Crystal & Space group & System & Method & Remark & Result \\
\hline
CaVO3 & P21/c & - & r²SCAN+U, with HSE06's ε∞ & - & ε$_s$ 59.6 \\
NaYCd2S4 & P-3m1 & (0001) surface & DFT (r2SCAN) & - & surface energy γ 0.50 J m-2 \\
indium(II) oxide & I4/mmm & - & DFT (r2SCAN) & - & ρ 5.96 g/cm3; decomposition energy (negative if stable) -5 meV per atom; cohesive energy per atom 4.17 eV/atom \\
Zn$_4$Sn$_3$O$_{10}$ & P$\bar{4}$2$_1$m & - & DFT (r2SCAN) & - & bulk modulus B$_0$ 162 GPa \\
Co$_{17}$Al$_{15}$ & P4/mmm & - & Meep, on r²SCAN & - & extinction ratio of the wire-grid polariser at a wavelength of 248 nm 49.0 dB; wire-grid transmission for the passed polarisation at 248 nm 39 % \\
Ta$_3$WN$_4$ & P$\bar{6}$m2 & - & DFT (r2SCAN) & - & transport spin polarization (negative if minority spins dominate) 0.00 %; lowest Drude plasma frequency in any crystal direction 4.16 eV; ħω_p (largest principal component) 4.47 eV; product of bulk resistivity and electron mean free path 12.9 10⁻¹⁶ Ω m²; (ρλ)_min (best transport axis) 12.6 10⁻¹⁶ Ω m²; ρ × λ (worst-case axis) 13.6 10⁻¹⁶ Ω m² \\
ordered Cd$_{0.75}$Zn$_{0.25}$Se & P$\bar{4}$3m & - & r²SCAN+rVV10 & - & lattice thermal conductivity along the a axis at 300 K from the Boltzmann transport equation with r2SCAN 4.99 W/(m·K); κ$_L$ along b at 300 K (r2SCAN, phonon BTE) 4.99 W/(m·K); c-axis κ$_{lat}$ at 300 K from first-principles Boltzmann transport (r²SCAN) 4.99 W/(m·K); phonon MFP at 50% of cumulative κ$_L$ at 300 K from the Boltzmann transport equation with r2SCAN 104.6 nm; isotope-pure κ$_{ph}$ at T = 300 K, averaged over directions (BTE, r2SCAN) 5.06 W/(m·K); 4ph scattering rate Γ$_{4ph}$ normalised by the total rate for heat-carrying modes at 300 K (BTE with r2SCAN force constants) 28.0 % \\
palladous bromide & P2$_1$/c & - & AMSET without the carriers' screening of phonons (r²SCAN's bands fitted to HSE06's, with spin-orbit coupling) & - & n-type Seebeck coefficient S (10¹⁹ cm⁻³, 600 K, AMSET) -538 uV/K; Fröhlich scattering rate for electrons in the pristine material at 600 K 83.2 per ps \\
Ba$_4$As$_3$ & I$\bar{4}$3d & spin-orbit: if heavy & isotropic Eliashberg theory in r²SCAN & relaxed again to a volume 9% larger than its try's & T$_c$ (iso. Eliashberg, r2SCAN, incl. any SOC correction) 0.5 K \\
Y2ON & I41/amd & - & DFT (r2SCAN) & - & lowest principal plasma energy 5.49 eV; E$_p$,mid/E$_p$,max of the three principal plasma energies 1; flat-surface absorptance averaged over the solar spectrum 23 %; light transmittance τ$_v$ of a layer of thickness 10 nm under daylight illumination 89 %; negative of the ratio of the real to the imaginary part of the permittivity at 633 nm 5.62; optical reflectivity at a wavelength of 633 nm 88 % \\
GdB3O6 & C2/m & - & DFT (r2SCAN) & - & enthalpy of formation -2.88 eV/atom \\
CsGaSBr$_2$ & C2/m & - & hybrid DFT (HSE06) & - & calculated VBM–CBM gap 4.33 eV \\